According to r2SCAN, B2 CuPd has a Pd phonon band center of 137 1/cm and a Cu phonon band center of 170 1/cm.